Calculated properties

With DD-PBE0 on HSE06 geometries, we obtain for substitutional N on the O site (N_O) in hexagonal La2O3 (charge 0, spin 1/2, on the O site with 6 La at a mean 2.73 Å, about D3d symmetry, nucleus: O with 4 La at 2.37 to 2.43 Å, 3.14 Å from the atom with the most spin, mean of 6 alike) an isotropic part of the ¹⁷O hyperfine tensor of -0.72 MHz, a ¹⁷O anisotropic HFCC A_aniso (A∥ = A_iso + 2A_aniso) of -1.23 MHz, an eQV_zz/h at the ¹⁷O nucleus of -0.31 MHz and a ∫(ρ↑ − ρ↓) dV over the atom's Voronoi cell of 0.006 electrons.

With r2SCAN + T-matrix and Boltzmann transport, we obtain for substitutional Br on the O site (Br_O) in α-Al2O3 in R-3c, No. 167 (+1 charge state, 1 × 10²⁰ defects per cm³, excluding scattering by free carriers, isotropic average) (remark: this method missed its lab check on dopants that give free carriers; the defect's scattering is probably a little low) a κ_lat at 300 K with the defect modeled as a pure force-constant perturbation of 32.3 W/m-K.

Calculations on an H atom (of a hydroxyl; nearest O at 0.972 and 1.80 Å; its O has Zn at 2.11 Å (which has 5 O), In at 2.19 Å (6 O), In at 2.40 Å (6 O)) at interstitial H (charge -1; as a hydroxyl; nearest metals Zn at 2.2 Å, Zn at 2.4 Å, In at 2.6 Å, In at 2.6 Å and In at 2.7 Å) in amorphous In-Zn-O with In:Zn = 1:1 with LAK on r2SCAN geometries (remark: such values missed their lab check, which had only other elements; a learned potential made the glass; metals trap two of the electrons, and in HSE06 such forms are almost never as stable as charge +1; includes a lasting rearrangement of the glass) yield a ²H quadrupole coupling constant C_Q of 0.266 MHz and an electric field gradient asymmetry parameter of 0.03.

Calculations on an In atom (neighbours O at 2.07, 2.12, 2.16, 2.51 and 2.55 Å; nearest metal In at 3.14 Å; 2.01 Å from the defect) with the most spin in its sphere at an O vacancy (charge +1; the missing O was bonded to 3 In; nearest metals In at 1.9 Å, In at 2.0 Å, In at 2.6 Å, Ga at 2.9 Å and In at 3.1 Å) in amorphous InGaZnO4 of low density (5.53 g/cm³) with HSE06 on r2SCAN geometries (remark: not checked against measurements; a learned potential made the glass; this method's Ga and In couplings were 30 to 70% too small in two measured radicals; the isotropic part lacks core polarization; this form is never the stable one in HSE06) yield a ¹¹⁵In hyperfine tensor average (A_xx + A_yy + A_zz)/3 of 2487 MHz, a ¹¹⁵In hyperfine coupling tensor principal component (smallest in magnitude) of 2414 MHz, a ¹¹⁵In HFCC (intermediate-magnitude principal component) of 2416 MHz and a ¹¹⁵In hyperfine interaction along the principal axis of strongest coupling of 2632 MHz.

With ωB97M-V//PBE0-D3(BJ), we obtain for the gas-phase reaction Zn(OiPr)2 + H2O → Zn(OH)(OiPr) + iPrOH (remark: not checked against measurements; the saddle lies below the separated products; the reactants first form a complex; the barrier from the reactants' complex may be much higher) an enthalpy of activation, ΔH‡, at T = 298 K for a single step, with separated reactants as the zero of enthalpy of -23.1 kJ/mol, a one-step free-energy barrier at T = 298 K and p = 1 bar, measured from the isolated reactants of 24 kJ/mol, a one-step free-energy barrier at T = 500 K and p = 1 bar, measured from the isolated reactants of 57 kJ/mol and a one-step free-energy barrier at T = 700 K and p = 1 bar, measured from the isolated reactants of 89 kJ/mol.

Calculations on Si2H6 adsorbed on hydroxylated monoclinic ZrO2(-111), with 4.5 bridging OH per nm² (coverage 0.75 per nm², intact) with HSE06-D3//r2SCAN+rVV10 (remark: not checked against measurements; a bond of the surface opens) yield an energy of adsorption, negative when adsorption is favorable of -1.18 eV.

With HSE06 on r2SCAN geometries, we obtain for an O atom (bonded to 1 In and 2 Ga; 3.04 Å from the defect) at an O vacancy (charge 0; the missing O was bonded to 2 In, 1 Ga and 1 Zn; nearest metals In at 1.4 Å, Ga at 1.6 Å, In at 2.5 Å, Zn at 2.6 Å and Ga at 3.7 Å) in amorphous In-Ga-Zn oxide (In:Ga:Zn = 1:3:2) (remark: such values missed their lab check; a learned potential made the glass) a nuclear quadrupole coupling constant C_Q of ¹⁷O of 3.98 MHz.

Calculations on the band of the O-H stretch of OH bonded to Hf (one mode per cell) at the reacting site before the step OH* + CF3COOH → O2CCF3* + H2O on hydroxylated monoclinic HfO2(-111) slab carrying 2.3 bridging and 2.3 terminal OH groups per square nanometer (in-plane cell area of 1.3 nm²) with r2SCAN+rVV10 (remark: not checked against measurements) yield an absolute IR intensity A per cell (E-field perpendicular to the surface) of 13 km/mol.

With r2SCAN+rVV10 with PBEsol's Born charges and ε∞, we obtain for rutile TiO2 with 1 B for Ti and 1 Ta for Ti in 8 formula units (lowest arrangement found, stress-free, space group P1, the ideal rutile cell's axes a ≤ b, single domain at 0 K and fixed strain) (remark: this method missed its lab check; the cell is polar, so this may be a frozen ferroelectric's response; undoped rutile TiO2 comes out much too soft) an orientationally averaged static dielectric constant of 95.3, a static relative permittivity along the a axis of 99.9, a zero-frequency dielectric constant for E ∥ b of 118 and a static relative permittivity along the c axis of 67.8.

Calculations on HI adsorbed on Ru(0001) precovered with 7.9 Cl per nm² (1.02 nm² cell) with rev-vdW-DF2 (remark: this method missed its lab check on clean surfaces; an adsorbed state may be short-lived) yield an E_ad (negative = bound) of -0.19 eV.

Calculations on the reaction Al(iPr-amd)(CH3)* → Al(CH3)* + iPr-amd* on Cu(111) (iPr-amd: N,N'-diisopropylacetamidinate) with optB88-vdW//rev-vdW-DF2 (remark: the same calculation in rev-vdW-DF2 missed its lab check; the saddle has no imaginary mode on a rigid slab) yield an E_a from the adsorbed reactant of 1.34 eV.

With r2SCAN+rVV10, we obtain for the etch step (*O)2SiF2 + HF(g) → (*O)SiF3 + *OH (HF breaking the Si-O back bond, with a neighbouring group of the surface as the proton's relay; once the site has reacted with 1 HF) on silanol-terminated alpha-cristobalite SiO2 (101) surface, 4.9 OH nm⁻², all single silanols (surface area of 1.63 nm² per cell) an interatomic Si-F distance in the activated complex (bond made by the reaction) of 1.71 Å, a O-H distance at the transition state (a bond that the reaction forms, shorter of two) of 1.01 Å, a O-H distance at the transition state (a bond that the reaction forms, longer of two) of 1.56 Å, an interatomic F-H distance in the activated complex (bond cleaved by the reaction) of 1.57 Å, an interatomic O-H distance in the activated complex (bond cleaved by the reaction) of 1.05 Å and an interatomic Si-O distance in the activated complex (bond cleaved by the reaction) of 1.81 Å.

Calculations on the gas-phase dissociative electron attachment e⁻ + InMe(OtBu) → InMe + OtBu⁻ with B2GP-PLYP-D3(BJ)//ωB97X-D3(BJ) (remark: not checked against measurements) yield a 0 K thermochemical limit for the reaction of 0.18 eV.

With PBE0-D3(BJ)//ωB97X-D3(BJ), we obtain for the gas-phase dissociative ionization e⁻ + SiHEt → SiH + C2H5⁺ + 2 e⁻ (remark: not checked against measurements) a 0 K thermochemical limit for the reaction of 11.04 eV.

With B2GP-PLYP-D3(BJ)//ωB97X-D3(BJ), we obtain for gaseous GaMeCl (name: chloro(methyl)gallium) (remark: not checked against measurements) an ionization energy without geometry relaxation of 8.06 eV, an adiabatic ionisation potential (AIP) of 6.94 eV, a VEA of 1.34 eV, an adiabatic electron affinity of 1.83 eV and a vertical detachment energy (VDE) of the anion of 2.21 eV.

With ωB97X-D3(BJ), we obtain for gaseous CoCl2(NMe3)⁺ (quintet, in loosely held pieces, cation of: dichloro(trimethylamine)cobalt) (remark: a ground state's spin is unsure) a ZPE of 3.333 eV.

Calculations on the vapor-phase elimination of atomic Cl from AlFCl2 to give AlFCl with CCSD(T)//ωB97X-D3(BJ) (remark: not checked against measurements) yield a dissociation energy at 0 K of 4.98 eV.

With ωB97X-D3(BJ), we obtain for gaseous FeBr2(CO) (name: dibromo(carbonyl)iron) a Hirshfeld partial charge on iron of 0.34 e, a per-atom Br Hirshfeld charge of -0.25 e, a Hirshfeld charge of the carbonyl ligand of 0.17 e, a Hirshfeld atomic spin population of iron of 3.61, a Hirshfeld spin population on each Br atom of 0.17 and a spin population (Hirshfeld) of coordinated CO of 0.04.

Calculations on the product complex of the gas-phase ligand exchange TaI5 + AlCl3 → TaClI4 + AlCl2I (singlet) with ωB97X-D3(BJ) yield an entropy relative to the separated reactants at 298 K and 1 bar of -176.9 J/(mol K), a bond length d_Ta–Cl of the additional bond between the two reacting species of 2.60 Å, a Mayer bond order (MBO) of the additional Ta–Cl bond linking the reactants of 0.52 and a Hirshfeld partial charge summed over the first reactant's atoms of 0.05 e.

Calculations on Fe(CO)(NO)⁻ formation through loss of neutral CO in DEA to gaseous Fe(CO)2(NO) with r2SCAN-D4//ωB97X-D3(BJ) (remark: not checked against measurements) yield a 0 K thermochemical limit for the reaction of 0.69 eV.

With transition-state theory on optB88-vdW//r2SCAN+rVV10, we obtain for the reaction MoCl5 → MoCl4* + Cl* at a full inhibitor layer of 1-octanethiol (bound by OctSH → C8H17S* + ½ H2; 5.9 per nm²), less one molecule per cell, on clean Mo(110) surface (at a gas pressure of 10 Pa, in a 1.54 nm² simulation cell) (remark: not checked against measurements; each molecule is taken to wait as the bound ion; from a constrained structure, not a true saddle; its electronic state is in doubt; the adsorbed precursor is ionized, so this holds only at about one per cell; the inhibitors move aside, over an unknown barrier; the reference layer relaxed to a lower form; the top may be a constrained point on the way into the layer; with estimated vibrations) a log10 of the net turnover frequency in s⁻¹ at 250 °C, neglecting competing reactions of 1.5, a log10 of the net turnover frequency in s⁻¹ at 400 °C, neglecting competing reactions of 1.1 and a log10 of the net turnover frequency in s⁻¹ at 550 °C, neglecting competing reactions of 0.8.

Calculations on an isolated P⁰–Te⁰ atom pair (ΔE = E_pair − ΣE_atom, lowest electronic state identified) with scalar-relativistic r2SCAN (remark: not checked against measurements) yield an interaction energy at a separation of 0.6 Å of 858.1 eV, an interaction energy at a separation of 0.7 Å of 518.7 eV, an interaction energy at a separation of 0.8 Å of 318.0 eV, an interaction energy at a separation of 0.9 Å of 202.6 eV, an interaction energy at a separation of 1 Å of 133.9 eV and an interaction energy at a separation of 1.1 Å of 90.63 eV.

With LAK on r2SCAN geometries, we obtain for an O atom (bonded to 2 In and 2 Ga; to 1 In and 2 Ga without the defect; 3.10 Å from the defect) at an O vacancy holding two H (charge +2; as one H on metal and a hydroxyl; the missing O was bonded to 1 In, 1 Ga and 2 Zn; nearest metals In at 1.8 Å, Zn at 2.0 Å, Zn at 2.2 Å, Ga at 2.4 Å and Zn at 3.6 Å) in amorphous indium gallium zinc oxide with an atomic ratio of In:Ga:Zn = 2:1:1 (remark: such values missed their lab check; a learned potential made the glass) a nuclear quadrupole coupling constant C_Q of ¹⁷O of 2.70 MHz.

Calculations on a vacancy on the Ga sublattice (V_Ga) in β-Ga2O3 (charge -1, spin 1, on the Ga site with 4 O at a mean 1.84 Å, about C2h symmetry, nucleus: Ga with 4 O at 1.82 to 1.88 Å, 3.24 Å from the atom with the most spin, mean of 4 alike) with r2SCAN on HSE06 geometries (remark: the isotropic part lacks core polarization; in a test radical the isotropic part was over 25% off the all-electron value) yield an A_iso(⁶⁹Ga) of -1.80 MHz and an axial hyperfine coupling constant b of ⁶⁹Ga (with A∥ = a + 2b) of 0.20 MHz.